First-principles data

| Compound | Symmetry | Method | Remark | Result | experiment |
|---|---|---|---|---|---|
| CaCo$_2$ | Fd$\bar{3}$m, #227 | r²SCAN | - | largest local moment 1.80 μB; magnetization 0.70 T; abs((N_↑ − N_↓)/(N_↑ + N_↓)) at E$_F$ 63 %; energy by which FM order is favored over the best competing order 66 meV per magnetic atom | - |
| K2MnNb6Cl18 | R-3 | r2SCAN+U | - | average volume per atom 23 Å³/atom | - |
| WBO$_4$ | I4$_1$/amd, #141 | r2SCANh | - | total magnetic moment per atom 0.0 μ_B/atom | - |
| lithium azide (LiN$_3$) | - | PBE | - | ρ$_{calc}$ 1.78 g/cm³; E$_{coh}$ 4.47 eV atom⁻¹ | density = 1.83 g/cm³ (monoclinic) |
| cubic vacancy-ordered double perovskite Rb$_2$TeI$_6$ | - | r2SCAN+rVV10 | - | modulus of rigidity (G) 7.1 GPa; E 18.3 GPa | - |
| D022-TiGa$_3$ | - | r²SCAN | - | formation enthalpy -0.4 eV atom⁻¹ | - |
| SrCaCo4As4 | Cmmm | r²SCAN | - | total magnetic moment per atom 0.3 μ_B/atom | - |
| Rb$_2$K$_2$RuO$_4$ | C2/m, #12 | r²SCAN | - | ρ$_{calc}$ 3.81 g/cm³; E$_{coh}$ 3.69 eV atom⁻¹ | - |
| GdNiBC | P4/nmm, #129 | r²SCAN | - | ρ$_{calc}$ 8.05 g/cm³; formation energy with respect to competing phases -18 meV atom⁻¹; E$_{coh}$ 6.16 eV atom⁻¹; electronic DOS g(E$_F$) 0.19 per eV per atom | - |
| NdYO$_3$ | Cmc2$_1$, #36 | r²SCAN | - | ρ$_{calc}$ 6.30 g/cm³; formation energy with respect to competing phases 40 meV atom⁻¹ | - |
| Ag3CuF6 | Fm-3m | r²SCAN | - | largest local moment 1.00 μB; magnetization 0.00 T; energy by which FM order is favored over the best competing order -64 meV per magnetic atom | - |
| MgCuP | Pnma, #62 | r²SCAN | - | ρ$_{calc}$ 4.48 g/cm³; formation energy with respect to competing phases -13 meV atom⁻¹; E$_{coh}$ 3.51 eV atom⁻¹ | - |
| UB$_2$ | P6/mmm, #191 | PBEsol | - | f → unoccupied band transition energy within Hubbard-I 3.1 eV | - |
| SrAs$_2$O$_6$ | P$\bar{3}$1m, #162 | r2SCAN+rVV10 | - | formation enthalpy -2.0 eV atom⁻¹ | - |
| Cs$_2$CdSe$_2$ | Ibam, #72 | r2SCAN+rVV10 | - | ρ$_{calc}$ 4.71 g/cm³; formation energy with respect to competing phases -39 meV atom⁻¹; E$_{coh}$ 2.88 eV atom⁻¹ | - |
| Y2BeC2 | I4/mmm | r²SCAN | - | formation enthalpy -0.4 eV atom⁻¹ | - |
| CsPdF$_3$ | P6$_3$/mmc, #194 | r²SCAN | - | ρ$_{calc}$ 5.06 g/cm³; E$_{coh}$ 3.54 eV atom⁻¹ | - |
| TaNiGa | Cmcm | r2SCAN+rVV10 | the magnetic order is undecided | total magnetic moment per atom 0.3 μ_B/atom | - |
| Tl$_2$SiTeO$_6$ | P$\bar{3}$1c, #163 | r2SCAN+rVV10 | - | bulk modulus B$_0$ 43 GPa | - |
| EuZnSn | P6$_3$mc, #186 | r2SCAN+rVV10 | - | modulus of rigidity (G) 40 GPa; E 95 GPa | - |
| TlSe-type In$_{0.5}$Ga$_{0.5}$Se | - | r2SCAN+rVV10 | - | formation enthalpy -0.6 eV atom⁻¹ | - |
| CsWCl6 | C2/c | r2SCAN+U+rVV10 | - | ρ$_{calc}$ 3.95 g/cm³; formation energy with respect to competing phases -8 meV atom⁻¹ | density = 3.82 g/cm³ (single crystal) |
| OsIrB$_2$ | P$\bar{6}$m2, #187 | r²SCAN | - | ρ$_{calc}$ 15.96 g/cm³; formation energy with respect to competing phases 41 meV atom⁻¹; E$_{coh}$ 7.13 eV atom⁻¹; electronic DOS g(E$_F$) 0.32 per eV per atom | - |
| Ti$_3$Co$_3$BeSi$_2$ | P$\bar{6}$2m, #189 | PBE | - | average volume per atom 12 Å³/atom | - |